DFT results

Q: What does HSE06 give for a nearest-neighbor Ga_Si–Fe_i pair in c-silicon (charge 0, spin 3/2, about C3v symmetry, nucleus: Si with 1 Ga at 2.33 Å and 3 Si at 2.34 Å, 4.82 Å from the atom with the most spin) (remark: the isotropic part lacks core polarization)?
A: The smallest-magnitude principal value of the ²⁹Si hyperfine tensor is -3.19 MHz, the ²⁹Si principal hyperfine coupling constant (intermediate in magnitude) is -3.19 MHz and the ²⁹Si HF tensor principal value Aii (largest in magnitude) is -4.20 MHz.